Computed values

| compound | symmetry | case | theory | energy released on CO2 uptake [eV per molecule] | CO2 uptake by weight in the first reaction step [%] |
|---|---|---|---|---|---|
| K4(CO3)(O2) | P-1, No. 2 | species: CO2 | r2SCAN meta-GGA | 3.37 | 8.9 |
| LiBa2OsO6 | Fm-3m | - | r2SCAN meta-GGA | 1.23 | 18.1 |
| CsHfTaO5 | C2/m | species: CO2 | a search for the first reaction (r2SCAN), in part estimated by learned potentials | 1.03 | 1.5 |
| RaPtO3 | P63mc | species: CO2 | r2SCAN meta-GGA | 1.56 | 9.4 |
| double perovskite Ba2LuSbO6 | - | - | r2SCAN meta-GGA | 1.41 | 11.0 |